DFT-PBEsol predicts that a sheet of ReSSe (remark: doubtful) has a work function of 4.27 eV.
rev-vdW-DF2 gives a sheet of GeBiSbS4 (+4% uniaxial strain in its plane, at right angles to a shortest lattice vector) (remark: doubtful) a work function of 6.32 eV.
DFT (r2SCAN) gives a 2D slab of TeMoO6 (remark: doubtful) a work function of 9.91 eV.
DFT (LDA) gives a 2D slab of TiPtSe2Te2 (uniaxially strained by +1% along a shortest lattice vector) (remark: doubtful) a work function of 4.54 eV.
DFT-PBE gives a 2D slab of ZrTiSb2Br2 a work function of 4.65 eV.
RPBE+SOC gives a 2D slab of TaSnTe4 a work function of 4.75 eV.
DFT-PBEsol predicts that a 2D slab of MoTiSe3Te (remark: doubtful) has a work function of 4.65 eV.
revPBE gives a 2D slab of zinc indium sulfide (ZnIn2S4) (+1.2% equibiaxial in-plane strain) (remark: doubtful) a work function of 4.34 eV.